Computed values

Task: estimate the DD-RSH-CAM with spin-orbit coupling result for PbP₇ (P2₁/c, monoclinic).
Answer: calculated DD-RSH-CAM minimum direct gap minus fundamental gap 0.35 eV

Q: What does DD-RSH-CAM with spin-orbit coupling give for Cd₂TiO₄ (Fd3̄m, cubic)?
A: The calculated DD-RSH-CAM minimum direct gap minus fundamental gap is 0.00 eV.

Task: estimate the DD-RSH-CAM with spin-orbit coupling result for NaAg₄F₅ (I4/m, tetragonal).
Answer: calculated DD-RSH-CAM minimum direct gap minus fundamental gap 0.04 eV

Q: What does DD-RSH-CAM with spin-orbit coupling give for Sr₂Ga₂O₅ (Pbca, orthorhombic)?
A: The calculated DD-RSH-CAM minimum direct gap minus fundamental gap is 0.00 eV.